crystal, symmetry, system, functional, remark, result
Bi2Sb4Te9, -, "free-standing 2D crystal, in-plane εxx = εyy = -2%", PET-MAD-S 1.6+D3(BJ) (machine-learned potential), -, "energy relative to the unstrained cell 5.364 meV/atom; mean in-plane stress, positive in tension -1.433 N/m"
Ta3Nb2VN6, P3, +2.4% equibiaxial strain in (0001), MACE-MPA-0 (machine-learned potential), -, "energy relative to the unstrained cell 17.30 meV/atom; mean in-plane stress, positive in tension 10.11 GPa"
zincblende cadmium monosulfide, -, -1% equibiaxial strain in (110), PBE, -, "energy relative to the unstrained cell 1.520 meV/atom; mean in-plane stress, positive in tension -0.854 GPa"
ZrGeO4 (zirconium orthogermanate), I-4m2, -1.5% equibiaxial strain in (110), rigid-ion Morse (force field), doubtful: it relaxed to a cell whose proportions differ from the given one's by over 8%, "energy relative to the unstrained cell 4.940 meV/atom; mean in-plane stress, positive in tension -4.317 GPa"
Sn2GeSi3N8, Pm, -1% biaxial strain in the (001) plane, PBEsol, -, "energy relative to the unstrained cell 2.074 meV/atom; mean in-plane stress, positive in tension -2.530 GPa"
ordered Hf0.25Zr0.25Ti0.5Si, Pm, -0.5% equibiaxial strain in (001), PET-OMat-S (machine-learned potential), -, "energy relative to the unstrained cell 0.678 meV/atom; mean in-plane stress, positive in tension -1.341 GPa"
ordered Cd0.25Zn0.75S0.25Te0.75, Pm, "(001)-plane biaxial strain: +2%, cell clamped out of plane", Stillinger-Weber (force field), -, "energy relative to the unstrained cell 8.838 meV/atom; mean in-plane stress, positive in tension 2.473 GPa"
AuAg3, Cmmm, under uniaxial strain of +1.5% in the [001] direction, EAM (force field), -, "energy relative to the unstrained cell 1.097 meV/atom; uniaxial stress, positive in tension 1.331 GPa"
Ti2Sn3O10, Cmmm, +4.5% [001]/[010] shear strain, CHGNet 0.3.0 (machine-learned potential), -, energy relative to the unstrained cell 4.292 meV/atom; shear stress 2.625 GPa
MgSnN2 (magnesium tin nitride), R3m, under uniaxial strain of +1% in the [0001] direction, SevenNet-0+D3(BJ) (machine-learned potential), -, "energy relative to the unstrained cell 0.901 meV/atom; uniaxial stress, positive in tension 2.042 GPa"
ordered Ba0.5Sr0.5TiO3, Fm-3m, +4.5% equibiaxial strain in (001), PBE, -, "energy relative to the unstrained cell 44.79 meV/atom; mean in-plane stress, positive in tension 11.83 GPa"
ordered Mg0.6Cd0.4O, I4/mmm, -1.2% equibiaxial strain in (100), vdW-DF-cx, -, "energy relative to the unstrained cell 2.880 meV/atom; mean in-plane stress, positive in tension -3.406 GPa"